DFT results

| formula | case | functional | remark | isotropic Si-29 hyperfine coupling constant of the atom with the largest spin density, charge state +1 [MHz] |
|---|---|---|---|---|
| V_Si defect in the near-interface region of SiO2-on-Si0.75Ge0.25(110) with Si0.75Ge0.25 pseudomorphically strained to Si | 8.5 Å from interface 2 on the Si0.75Ge0.25 side, at a site with 1 Ge and 3 Si nearest neighbours | hybrid DFT (HSE06) | one site in one model; this method missed its lab check | -271.1 |